Calculated properties

lutetium tantalate in I4$_{1}$/amd, no. 141 | hybrid DFT (HSE06) | density: 8.152 g/cm³ | mean distance to the nearest neighbour: 1.908 Å | lattice constant a: 7.180 Å | lattice constant c: 6.637 Å | mean distance from the Ta site to its 4 nearest neighbours: 1.842 Å; vs experiment: LuTaO4 (phase not stated): density 9.75 g/cm³
YSnGe in P6$_{3}$/mmc, no. 194 | DFT (r2SCAN) | density: 6.258 g/cm³ | mean distance to the nearest neighbour: 2.904 Å | lattice constant a: 4.652 Å | lattice constant c: 7.935 Å | mean distance from the Sn site to its 3 nearest neighbours: 2.686 Å
LaPt$_{4}$ZnGa$_{2}$ in R$\bar{3}$m, no. 166 | DFT (r2SCAN) | density: 13.15 g/cm³ | mean distance to the nearest neighbour: 2.630 Å | lattice constant a: 4.277 Å | lattice constant c: 26.88 Å | mean distance from the Zn site to its 8 nearest neighbours: 2.590 Å
Hf2MgC in Cmcm | DFT (r2SCAN) | density: 9.320 g/cm³ | mean distance to the nearest neighbour: 2.379 Å | lattice constant a: 3.265 Å | lattice constant b: 18.62 Å | lattice constant c: 4.612 Å | mean distance from the Mg site to its 2 nearest neighbours: 2.796 Å